Cu diffusion along the coincidence interface of Rh(111) with β-Si₃N₄(0001), near-coincidence 25:3 cell, rotated through 30°, Si₃N₄ layer under 2% and 2% in-plane strain by r²SCAN (remark: this method missed its lab check; an idealized interface) -> vacancy-mediated migration barrier of substitutional Cu on Rh sites along [-101], as an Cu–vacancy pair 1.92 eV, vacancy-mediated migration barrier of substitutional Cu on Rh sites along [1-21], as an Cu–vacancy pair 1.92 eV, barrier to copper migration by an interstitial or interstitialcy mechanism along [-101] 2.23 eV, barrier to copper migration by an interstitial or interstitialcy mechanism along [1-21] 2.23 eV